DFT (r2SCAN) run on NaBrF2 in P63/mmc, at 16 GPa finished: lowest optical-branch frequency at the BZ center (negative for an imaginary mode) = -104.1 cm^-1